Computed values

Calculations on Y4NiSe2S (space group P2/m, No. 10) with r2SCAN yield an elastic modulus c46 of 14.2 GPa. Calculations on Mg4FeO5 (space group P-1, No. 2) with r2SCAN+U yield an energy above the ground-state hull of 10 meV/atom and a crystallographic density Dx of 4.08 g/cm3. Calculations on C22H27Cl2NSn (space group C2, No. 5) with r2SCAN+rVV10 yield an electron effective mass of 5.40 m_0. With r2SCAN, we obtain for LiLaGe2 (space group Pnma, No. 62) a σ_abs/V for a small spherical nanoparticle in water at λ = 400–700 nm of 10 μm²/μm³ and a σ_abs/V for a small spherical nanoparticle in water at λ = 700–1350 nm of 4.7 μm²/μm³.